{"compound": "orthorhombic Cu₂SiS₃", "space_group": "Imm2, No. 44", "method": "WC", "volume [Å3/atom]": 17.4}
{"compound": "HgSnSe", "space_group": "Cmme", "system": "+2% biaxial strain in the (001) plane", "method": "SCAN+rVV10", "volume [Å3/atom]": 27.7}
{"compound": "orthorhombic Lu₃InGaN₅", "space_group": "Imm2, No. 44", "method": "SevenNet-0+D3(BJ) (machine-learned potential)", "volume [Å3/atom]": 12.3}
{"compound": "monoclinic Cu₂HgGeS₂Te₂", "space_group": "C2, No. 5", "method": "MACE-MPA-0 (machine-learned potential)", "volume [Å3/atom]": 25.0}
{"compound": "trigonal Sn₃TeS₃Se₂", "space_group": "P3m1, No. 156", "method": "HSE06+D3(BJ)", "volume [Å3/atom]": 24.0}
{"compound": "trigonal Mg₂Hg₂SSe₃", "space_group": "P3m1, No. 156", "method": "HISS", "volume [Å3/atom]": 26.6}
{"compound": "rhombohedral Ga₄NP₂As", "space_group": "R3m, No. 160", "system": "P = 6 GPa", "method": "TM", "remark": "doubtful: the cell isn't fully relaxed", "volume [Å3/atom]": 17.4}
{"compound": "TiTa2SiC4", "space_group": "P3m1", "method": "SevenNet-0 (machine-learned potential)", "volume [Å3/atom]": 12.9}